Task: estimate the r²SCAN+U result for Fe3OF5 [Cmmm, No. 65].
Answer: B/G 3.17, longitudinal elastic wave velocity (vl) 6.32 km/s, transverse wave speed cT 2.98 km/s, Debye sound velocity vD 3.36 km/s, θ_Debye 439 K and minimum phonon thermal conductivity 1.3 W/(m K)

Q: What does DFT (r2SCAN) give for simple hexagonal elemental tin (remark: metallic, and in good metals electrons carry most of the heat)?
A: The B/G is 2.09, the longitudinal elastic wave velocity (vl) is 3.51 km/s, the transverse wave speed cT is 1.90 km/s, the Debye sound velocity vD is 2.12 km/s, the θ_Debye is 209 K and the minimum phonon thermal conductivity is 0.45 W/(m K).
Measurements on Sn (phase not stated) find a Debye temperature of 195 K (0 K, calorimetric, low-temperature limit). Measurements on Sn (white, I41/amd) find a longitudinal speed of sound of 3.3 km/s (298 K). Measurements on Sn (β-Sn (white), I41/amd) find a transverse speed of sound of 1650 m/s (293 K).

Task: estimate the DFT (r2SCAN) result for Mg8RuIr2 [Immm] (remark: metallic, and in good metals electrons carry most of the heat).
Answer: B/G 2.20, longitudinal elastic wave velocity (vl) 4.84 km/s, transverse wave speed cT 2.57 km/s, Debye sound velocity vD 2.88 km/s, θ_Debye 330 K and minimum phonon thermal conductivity 0.83 W/(m K)

Task: estimate the DFT (r2SCAN) result for Zr6AuZn5 [Immm, No. 71] (remark: metallic, and in good metals electrons carry most of the heat).
Answer: B/G 3.08, longitudinal elastic wave velocity (vl) 4.61 km/s, transverse wave speed cT 2.20 km/s, Debye sound velocity vD 2.47 km/s, θ_Debye 277 K and minimum phonon thermal conductivity 0.71 W/(m K)